Simulation summary

r2SCAN run on LaAsS (space group Pnma, orthorhombic), neutral La vacancy (V(La)), 48-site supercell finished: mean outward NN displacement Δr around the defect = 0.027 Å, displacement d_max of the most displaced host atom = 0.621 Å
r2SCAN run on La6NO5 (space group C2/m, monoclinic), neutral O vacancy (V(O)) (site 2 of 3), 36-site supercell finished: mean outward NN displacement Δr around the defect = 0.062 Å, displacement d_max of the most displaced host atom = 0.071 Å
r²SCAN+D3(BJ) run on VPt4SSe9 (space group P3m1, trigonal), neutral Pt antisite on the Se site (Pt(Se)) (site 9 of 9), 45-site supercell finished: mean outward NN displacement Δr around the defect = -0.095 Å, displacement d_max of the most displaced host atom = 0.241 Å
HSE06 run on RbCl2F (space group P4/mmm, tetragonal), neutral Cl vacancy (V(Cl)), 32-site supercell finished: mean outward NN displacement Δr around the defect = 0.313 Å, displacement d_max of the most displaced host atom = 0.313 Å
r2SCAN run on TiTaRu2 (space group Cmmm, orthorhombic), neutral Ru vacancy (V(Ru)) (8-fold site), 24-site supercell finished: mean outward NN displacement Δr around the defect = -0.071 Å, displacement d_max of the most displaced host atom = 0.095 Å
r2SCAN run on Y6GaTe5 (space group C2/m, monoclinic), neutral Y vacancy (V(Y)) (site 2 of 2), 36-site supercell finished: mean outward NN displacement Δr around the defect = -0.013 Å, displacement d_max of the most displaced host atom = 0.054 Å
r2SCAN run on MgBeSi2As4 (space group I-4, tetragonal), neutral Mg antisite on the Be site (Mg(Be)), 64-site supercell finished: mean outward NN displacement Δr around the defect = 0.242 Å, displacement d_max of the most displaced host atom = 0.243 Å
r2SCAN run on Sc4PdGa3 (space group P4/mmm, tetragonal), neutral Sc antisite on the Ga site (Sc(Ga)) (site 2 of 2), 32-site supercell finished: mean outward NN displacement Δr around the defect = 0.115 Å, displacement d_max of the most displaced host atom = 0.328 Å
r2SCAN run on Pd4Au3In2 (space group C2/m), neutral Pd vacancy (next to 6 Au, 3 In and 3 Pd), 36-atom cell finished: mean outward NN displacement Δr around the defect = -0.039 Å, displacement d_max of the most displaced host atom = 0.097 Å
r²SCAN+D3(BJ) run on Ti2WMoS8 (space group Imm2, orthorhombic), neutral S vacancy (V(S)) (site 1 of 4), 24-site supercell finished: mean outward NN displacement Δr around the defect = -0.020 Å, displacement d_max of the most displaced host atom = 0.049 Å
r2SCAN run on Ca3CrN3 (space group Cmcm, orthorhombic), neutral Cr vacancy (V(Cr)), 28-site supercell finished: mean outward NN displacement Δr around the defect = 0.362 Å, displacement d_max of the most displaced host atom = 0.376 Å
r2SCAN run on Y8As3Te4S (space group R-3m, rhombohedral), neutral Y vacancy (V(Y)) (next to 2 As, 1 S and 3 Te), 32-site supercell finished: mean outward NN displacement Δr around the defect = 0.008 Å, displacement d_max of the most displaced host atom = 0.124 Å